Computed values

According to PET-OMat-S (machine-learned potential), Ru₄PdNi₃Si₄ (Pm, No. 6) (-0.5% uniaxial deformation along [010]) has an elastic strain energy of 0.219 meV/atom and a uniaxial stress (+ tensile, − compressive) of -1.097 GPa. At the PBE level, Ho₂Co₆Zn₉Ge₂ (R-3m, No. 166) shows a V/N of 14.8 Å³ per atom. At the PBE level, CoAgSb4 (P21/c) shows a ρ of 7.814 g/cm^3, a mean nearest-neighbor separation of 2.558 Å, an a-axis length of 6.615 Å, a lattice constant b of 6.569 Å, a c of 6.397 Å and an interaxial angle β in the conventional cell of 91.53 deg. At the PBE level, WC-type niobium nitride (P-6m2, No. 187) (under an applied pressure of 4 GPa) shows a softest optical mode frequency at q = 0 (negative if unstable) of 514.4 cm^-1. At the PBEsol level, a two-dimensional crystal of zirconium ditelluride (+3% in-plane biaxial strain) (remark: without LO-TO splitting) shows a highest phonon wavenumber at q = 0 (without LO–TO splitting) of 202 cm^-1. At the GFN1-xTB (tight binding) level, boron nitride (Fmm2, No. 42) (-1% uniaxial deformation along [010]) shows a softest optical mode frequency at q = 0 (negative if unstable) of 634.6 cm^-1. At the PET-MAD-S 1.6+D3(BJ) (machine-learned potential) level, zinc metastannate (R3m, No. 160) (+2.4% equibiaxial strain in (0001), other strain components zero) shows an elastic strain energy of 15.55 meV/atom and a ⟨σ∥⟩ (tension positive) of 8.487 GPa. According to PW91, Fe₆PtCo (P4/mmm, No. 123) (biaxial ε∥ = +3%, (110) plane) has a density of states within about 0.2 eV of the Fermi energy of 0.685 states/eV per atom, a spin polarization P close to the Fermi level of -42.41 % and a largest local magnetic moment (spin contribution) of 2.706 μB. At the r2SCAN+rVV10 level, a sheet of MoSSe (+1.5% uniaxial strain in its plane, at right angles to a shortest lattice vector, other dimensions held) (remark: doubtful) shows an electron affinity of 4.52 eV. According to PBEsol, ruthenium aluminide (Pm-3m, No. 221) (constrained to the NiAl lattice) (remark: doubtful) has a ⟨vF⟩ of 6.470 10⁵ m/s. At the PBE level, KAgN2O4 (Cm) (remark: doubtful) shows a hole effective mass mh* harmonically averaged over directions of 4.932 m_0. At the PBEsol level, Ge₅HfN₈ (Pm, No. 6) shows a V/N of 13.2 Å³ per atom.